Calculated properties

- fluorinated monoclinic HfO2(-111), with 18.3 F per nm², ligand transfer F* + Hacac → acac* + HF, which hands acac to a top Hf atom (originally bonded to 5 F and 3 O), 1.31 nm² cell: r²SCAN+rVV10 (remark: not checked against measurements; the starting site has a lower form; the surface is metastable, as it has a lower form) initial-state adsorption energy E_ads (negative values indicate binding) -1.44 eV, ΔE (separated reactants → separated products) -0.54 eV